Calculated properties

formula; symmetry; method; net spin moment [Bohr magnetons per atom]
La3N2Se; P-3m1; DFT (r2SCAN); 0.00